Calculated properties

* IrNi3 (space group C2/m, monoclinic): PBEsol+SOC electronic DOS in a window of about ±0.2 eV centered on the Fermi energy 1.610 states/eV per atom, highest spin magnetic moment among all atomic sites 0.534 Bohr magnetons, maximum absolute m_orb over all atomic sites 0.045 Bohr magnetons